Computed values

DFT-r2SCAN predicts that substitutional Sn in carbon in Fd-3m (remark: this charge state isn't settled) has a shortest Sn–C bond length, q = +1 of 1.87 Å and an off-center displacement of Sn (charge state +1) of 0.01 Å.